Task: estimate the r2SCAN result for AuNb5Rh4 (P4/mmm).
Answer: ε′(633 nm) -3.6 and imaginary part of the relative permittivity at 633 nm 32

Task: estimate the r2SCAN result for OP2Zr6 (C2/m).
Answer: ε′(633 nm) 1.5 and imaginary part of the relative permittivity at 633 nm 21

Task: estimate the r2SCAN result for LaNiSi3 (Cmmm).
Answer: ε′(633 nm) 2.4 and imaginary part of the relative permittivity at 633 nm 21

Q: What does r2SCAN give for Au8Ca2Sn (C2/m)?
A: The ε′(633 nm) is -14 and the imaginary part of the relative permittivity at 633 nm is 16.

Task: estimate the r2SCAN result for Al7Au3Pr (R-3c).
Answer: ε′(633 nm) 5.3 and imaginary part of the relative permittivity at 633 nm 32

Task: estimate the r2SCAN result for HfSc2Zn5 (I4/mmm).
Answer: ε′(633 nm) 2.2 and imaginary part of the relative permittivity at 633 nm 23

Task: estimate the r2SCAN result for AuSnYb (Imm2).
Answer: ε′(633 nm) 2.6 and imaginary part of the relative permittivity at 633 nm 20

Task: estimate the r2SCAN result for CdLi6Pb (R-3m).
Answer: ε′(633 nm) -9.3 and imaginary part of the relative permittivity at 633 nm 5.8

Q: What does r2SCAN give for Al2PdSc3 (P4/mmm)?
A: The ε′(633 nm) is -2.3 and the imaginary part of the relative permittivity at 633 nm is 23.

Task: estimate the r2SCAN result for Cr3RhV4 (P4/mmm).
Answer: ε′(633 nm) 8.4 and imaginary part of the relative permittivity at 633 nm 30

Q: What does r2SCAN give for Mo8Nb2V (P1)?
A: The ε′(633 nm) is -2.5 and the imaginary part of the relative permittivity at 633 nm is 29.

Task: estimate the r2SCAN result for GeNiZn (P4/nmm).
Answer: ε′(633 nm) -0.58 and imaginary part of the relative permittivity at 633 nm 13

Task: estimate the r2SCAN+rVV10 result for NH4Te2 (I-42m).
Answer: ε′(633 nm) -9.1 and imaginary part of the relative permittivity at 633 nm 0.87

Task: estimate the r2SCAN+rVV10 result for AsBa2GeP (P2_1/m).
Answer: ε′(633 nm) 5.6 and imaginary part of the relative permittivity at 633 nm 4.8

Q: What does r2SCAN give for Al8Rh2Zn (C2/m)?
A: The ε′(633 nm) is 2.0 and the imaginary part of the relative permittivity at 633 nm is 32.

Q: What does r2SCAN give for LaOS2Te (P4/nmm)?
A: The ε′(633 nm) is -2.2 and the imaginary part of the relative permittivity at 633 nm is 2.4.

Task: estimate the r2SCAN result for BaPd4Pt (Cmmm).
Answer: ε′(633 nm) -6.1 and imaginary part of the relative permittivity at 633 nm 19

Q: What does r2SCAN+rVV10 give for In2As (P-3m1)?
A: The ε′(633 nm) is -2.8 and the imaginary part of the relative permittivity at 633 nm is 37.

Task: estimate the r2SCAN result for Au8MgPd6 (R-3).
Answer: ε′(633 nm) -3.8 and imaginary part of the relative permittivity at 633 nm 19

Task: estimate the r2SCAN result for AgBi2Zr6 (P-62m).
Answer: ε′(633 nm) 2.8 and imaginary part of the relative permittivity at 633 nm 22

Q: What does r2SCAN give for Au4IrY5 (P4/mmm)?
A: The ε′(633 nm) is -2.8 and the imaginary part of the relative permittivity at 633 nm is 6.4.

Task: estimate the r2SCAN result for C3HfZr2 (C2/m).
Answer: ε′(633 nm) 3.5 and imaginary part of the relative permittivity at 633 nm 15

Q: What does r2SCAN give for AgZn8Ga5 (I-4)?
A: The ε′(633 nm) is -30 and the imaginary part of the relative permittivity at 633 nm is 36.

Task: estimate the r2SCAN result for Al2Hf3Nb3 (Pmmm).
Answer: ε′(633 nm) 1.4 and imaginary part of the relative permittivity at 633 nm 26

Task: estimate the r2SCAN result for Au4Ge2Sc3Si2 (Immm).
Answer: ε′(633 nm) 9.8 and imaginary part of the relative permittivity at 633 nm 23

Task: estimate the r2SCAN result for BaLaIn2Sn2 (P-3m1).
Answer: ε′(633 nm) 8.6 and imaginary part of the relative permittivity at 633 nm 18

Task: estimate the r2SCAN+rVV10 result for As2La4SSi (P2/m).
Answer: ε′(633 nm) 5.2 and imaginary part of the relative permittivity at 633 nm 8.0

Task: estimate the r2SCAN result for Ga12Ni6Sr (R-3m).
Answer: ε′(633 nm) -6.2 and imaginary part of the relative permittivity at 633 nm 27

Task: estimate the r2SCAN result for Al2Sn3Sr3 (Cmcm).
Answer: ε′(633 nm) 12 and imaginary part of the relative permittivity at 633 nm 18

Task: estimate the r2SCAN result for MgNi8Zr3 (R3m).
Answer: ε′(633 nm) -7.7 and imaginary part of the relative permittivity at 633 nm 25

Q: What does r2SCAN give for MoIr5 (Cmmm)?
A: The ε′(633 nm) is -15 and the imaginary part of the relative permittivity at 633 nm is 46.

Q: What does r2SCAN give for B6Co19Nd5 (P6/mmm)?
A: The ε′(633 nm) is -2.6 and the imaginary part of the relative permittivity at 633 nm is 24.